Bis(2,4-dimethylpentadienyl)ruthenium adsorbed on amorphous Al2O3 with 7.2 OH per 100 Å² of surface (in-plane cell area 2.22 nm²) was studied in r2SCAN+rVV10 (remark: one patch of a glass that a learned potential made; the slab has a lower form), where its change in the surface-normal dipole moment per cell on adsorption, positive if its positive end is on the vacuum side equals 0.40 e Å, its ZPE correction to the adsorption energy equals 0.04 eV and its adsorption entropy from harmonic vibrational frequencies at 250 °C and 1 bar equals -190 J/(mol K).

The reaction MoCl5 → MoCl4* + Cl* at a full inhibitor layer of 3-hexyne (bound by hexyne → C6H9* + ½ H2; 3.2 per nm²) on distorted cubic TaN(100), bare (1.54 nm² supercell, gas pressure 10 Pa) was studied in transition-state theory on rev-vdW-DF2//r2SCAN+rVV10 (remark: not checked against measurements; each molecule is taken to wait as the bound ion; from a constrained structure, not a true saddle; its electronic state is in doubt; the adsorbed precursor is ionized, so this holds only at about one per cell; the ideal slab's distortion is peculiar to this cell; the inhibitors move aside, over an unknown barrier; the top may be a constrained point on the way into the layer; with estimated vibrations), where its Arrhenius activation energy for reaction from the adsorbed state (400 °C) equals 2.16 eV, its base-10 logarithm of the unimolecular rate constant from the adsorbed state in s⁻¹ at 400 °C equals -5.7 and its log10 of the forward turnover frequency in s⁻¹ at 400 °C, neglecting the reverse reaction equals -9.0.

The reaction Co(C5H5)* + H2 → CoH(C5H5)* + H* (with that H on an atom that held the fragment) on methylated amorphous SiO2 (a model of SiOCH), with 2.8 Si-CH3 and 1.4 OH per nm², carrying the product of O-H* + CoCp2 → O-Co(C5H5)* + CpH (1.45 nm² supercell, gas pressure 10 Pa) was studied in transition-state theory on HSE06-D3(BJ)//r2SCAN+rVV10 (remark: not checked against measurements; a spin crossing wasn't calculated; one patch of a glass that a learned potential made; the precursor's own reaction is doubtful; the product can fall back, so it assumes a further step that takes 1 s; the slab may have a lower form; with estimated vibrations), where its log10 of the net rate per site in s⁻¹ at 150 °C, ignoring competing reactions equals -20.1, its log10 of the net rate per site in s⁻¹ at 250 °C, ignoring competing reactions equals -18.5, its log10 of the net rate per site in s⁻¹ at 350 °C, ignoring competing reactions equals -17.5 and its log10 of the net rate per site in s⁻¹ at 450 °C, ignoring competing reactions equals -16.7.

The reaction O-H* + Ru(EtCp)2 → O-Ru(EtCp)* + EtCpH (Ru(EtCp)2 = bis(ethylcyclopentadienyl)ruthenium) at a full inhibitor layer of 3-hexyne (bound by hexyne + H* → C6H11*; 2.7 per nm²) on amorphous MoO3 with 4.1 OH per nm² (a model of molybdenum's native oxide) (1.46 nm² cell) was studied in HSE06-D3(BJ)//r2SCAN+rVV10 (remark: not checked against measurements; one patch of a glass that a learned potential made), where its net reaction energy with reactants and products at infinite separation equals 2.30 eV.

The reaction HfCl4 → HfCl3* + Cl* at a full inhibitor layer of butanethiol (bound by BuSH → C4H9S* + ½ H2; 6.1 per nm²), less one molecule per cell, on bare W(110) (1.48 nm² cell) was studied in rev-vdW-DF2//r2SCAN+rVV10 (remark: not checked against measurements; the inhibitors move aside, over an unknown barrier; the reference layer relaxed to a lower form), where its E(adsorbed products) − E(separated reactants) equals -0.63 eV.

The reaction Ru(C6H6)(chd·H)* + H2 → RuH(C6H6)* + chd·H2 on Si(100)-(2×1), with one H on each dimer atom, carrying the product of Si-H* + Ru(C6H6)(chd) → Si-Ru(C6H6)(chd·H)* (1.18 nm² cell) was studied in r2SCAN+rVV10 (remark: not checked against measurements; a higher saddle may lie on the way; a lower path may exist; the saddle covers only part of the step), where its transition-state energy relative to the adsorbed state equals 0.94 eV and its apparent barrier (transition state vs. separated reactants) equals 0.87 eV.

Within r2SCAN+rVV10, bis(tert-butylimido)bis(dimethylamido)molybdenum adsorbed on native oxide of Co metal (wurtzite CoO(0001) model, 5.7 bridging OH groups per nm²) (in-plane cell area 1.40 nm²) is found to have a change in the surface-normal dipole moment per cell on adsorption, positive if its positive end is on the vacuum side of 0.55 e Å, a ZPE correction to the adsorption energy of 0.13 eV and an adsorption entropy from harmonic vibrational frequencies at 250 °C and 1 bar of -292 J/(mol K).

Within optB88-vdW//r2SCAN+rVV10, a full inhibitor layer of butylphosphonic acid (bound by BuPO3H2 + OH* → PC4H10O3* + H2O) on disordered RuO2 layer on Ru(0001), with 3.8 OH per nm² (a model of ruthenium's native oxide) (1.57 nm² periodic slab, molecular surface concentration 3.8 nm⁻²) (remark: r2SCAN+rVV10 missed its lab check on layers' densities and losses; its electronic state is in doubt; one patch of a glass that a learned potential made; sensitive to the site) is found to have a mean energy of reaction per molecule of -1.23 eV.